Simulation summary

formula, system, functional, remark, energetically favoured defect charge q throughout the energy gap of 4H-SiC [e]
near-interface oxygen vacancy at SiO2/4H-SiC(11-20), "a-SiO2 side, 3.1 Å from interface 1, site with 2 Si nearest neighbors", r²SCAN, one site in one model; shallow levels aren't counted, 0.00